Calculated properties

Within r2SCAN, a substitutional copper impurity at the silicon site (CuSi) in Mo<sub>3</sub>Si (No. 223) is found to have a Bader charge of Cu of -0.48 e, a magnetic moment of Cu of 0 μB, a relaxation volume of -0.1 Å³ and a shortest Cu-Mo distance of 2.73 Å.
Rh on Co's site in CoSi2 (Fm-3m) (rich limits set by the pure elements or spontaneous vacancies, ignoring other compounds) was studied in PBEsol on r²SCAN geometries (remark: not checked against measurements), where its solution energy (Co-rich, Rh from bulk Rh) equals 0.14 eV and its solution energy (Si-rich, Rh from bulk Rh) equals -1.60 eV.
An O atom (bonded to 3 Ga; 2.86 Å from the defect) at interstitial H (charge -1; as H on metal; nearest metals Ga at 1.5 Å, Ga at 2.5 Å, Ga at 2.8 Å, Ga at 3.0 Å and Ga at 3.2 Å) in Ga<sub>2</sub>O<sub>3</sub> in the amorphous state was studied in LAK on r²SCAN geometries (remark: such values missed their lab check; a learned potential made the glass; usually not the lowest form at this charge; includes a lasting rearrangement of the glass), where its quadrupole coupling C_Q of ¹⁷O equals 6.30 MHz.
One HCl molecule in GeSe<sub>2</sub> in the amorphous state (one amorphous cell, at the diffusion path's bottleneck, nearest atom 2.49 Å from its center in the gas-free matrix, minimum penetrant–matrix distance H–Se 2.13 Å) was studied in PBE0-D3(BJ) on r²SCAN+rVV10 geometries (remark: not checked against measurements; a learned potential made the glass; one of the path's saddles is unconfirmed, so the barrier may be too low), where its barrier to permeation (highest point of the easiest path through the glass, relative to the free gas) equals 0.40 eV and its barrier to diffusion (highest point of the easiest path through the glass, relative to the lowest site) equals 0.89 eV.
Within BEEF-vdW on rev-vdW-DF2 geometries, an ordered monolayer of the thiol C6H6S (R-SH → RS* + H*, R = phenyl, H* on a surface anion) on clean AlN(10-10) (Γ = 3.24 molecules nm⁻², 1/cell) (remark: this kind of calculation missed its lab check; such changes were mostly too negative) is found to have a change in work function on coating (the step in the vacuum level, with no band bending) of -0.37 eV.
Within binary-encounter-Bethe (BEB) theory on G0W0 levels//ωB97X-D3(BJ), gaseous Si(OH)(OtBu) (name: (tert-butoxo)(hydroxo)silicon) (remark: not checked against measurements) is found to have an electron energy at the peak of the ionization cross section of 76 eV.
Within a mean-field microkinetic model on RPBE//rev-vdW-DF2 (worse than guessing on published processes), thermal ALD of Ni2Al3 on Al-terminated Ni2Al3(10-11) from Ni(dmap)2, then AlCl3, then H2 (doses: 10 Pa for 2 s then 100 Pa for 10 s then 100 Pa for 10 s, with 5 s purges, dmap: 1-dimethylamino-2-propoxide) (remark: this model missed its lab check; growth from the precursor alone may be false; the precursor already loosens a ligand as it lands; the model has no sink for the precursor's carbon, so any that stays limits growth; saturation is unsure, as dense layers rebuild the surface; no growth of Ni2Al3, with solid Al2O3 favoured; that may be false, as this functional puts deposition too far uphill) is found to have a net Al growth per cycle (100 °C) of 0.00 atoms/nm² and a net Ni growth per cycle (100 °C) of 0.00 atoms/nm².
Within HSE06-D3(BJ)//r²SCAN+rVV10, the etch step (*O)3Si(NH2) + HF(g) + HF(g) → (*O)2SiF(NH2) + *OH + HF(g) (HF breaking the Si-O back bond, with a second HF as the proton's relay) on α-cristobalite SiO<sub>2</sub>(101) with a surface NH<sub>2</sub> density of 4.9 nm⁻² (simulation box with 1.63 nm² in-plane area) (remark: r2SCAN+rVV10 missed its lab check on barriers; a better way to the gas may need less; a higher saddle may lie on the way; the surface is metastable, as it has a lower form) is found to have an overall barrier (largest rise from any state to a later one, desorption included) of 1.86 eV.
gaseous HfCpCl2 (name: dichloro(cyclopentadienyl)hafnium) was studied in binary-encounter-Bethe (BEB) theory on G0W0 levels//ωB97X-D3(BJ) (remark: not checked against measurements), where its total electron-impact ionization cross section at 8 eV equals 0.227 Å², its total electron-impact ionization cross section at 10 eV equals 0.623 Å², its total electron-impact ionization cross section at 12 eV equals 1.62 Å², its total electron-impact ionization cross section at 15 eV equals 4.69 Å², its total electron-impact ionization cross section at 20 eV equals 10.0 Å² and its total electron-impact ionization cross section at 30 eV equals 17.1 Å².
Within r2SCAN, aluminum on the silicon sublattice at the Si-core 30° Shockley partial dislocation in SiC (No. 216) (Burgers vector 1/6⟨112⟩, line along ⟨110⟩, glide plane (111), core structure: glide set, with its core atoms paired along the line, one defect per 12.3 Å of line) (remark: not checked against measurements) is found to have a transition level above the bulk valence band (+1/-1, at the core) of 1.00 eV.
Within PBEsol, F diffusion along the Σ11 (113)[1-10] symmetric tilt grain boundary in bcc W (remark: the same calculation in r2SCAN missed its lab check) is found to have a segregation energy from its most stable site in bulk W (negative if bound) of -3.31 eV.
Within RPBE, oxygen vacancy near the HfO<sub>2</sub>/Si(001) interface (6.5 Å into the amorphous HfO2 from interface 1, the upper (001) face of Si against HfO2, total charge 0, reaction: the O vacancy + H2 → 2 H on its cations) (remark: one path at one site in one model; the H2 is bound to the site; not checked against measurements) is found to have an energy of the final state relative to the neutral site alone and H2 in the gas of -0.73 eV.